r2SCAN predicts that Hf2CuIn in I4/mmm has a calculated band gap of 0.0 eV.
HISS gives the (311) surface of MoO2 in Fm-3m (8.9 Å slab) a calculated band gap of 2.8 eV.
r2SCAN predicts that the (100) surface of TiNbSi4 in C2/m (20.4 Å slab) has a calculated band gap of 0.0 eV.
HSE06 predicts that the (11-20) surface of MgLaPt4Al2 in R-3m (10.7 Å slab) has a calculated band gap of 0.0 eV.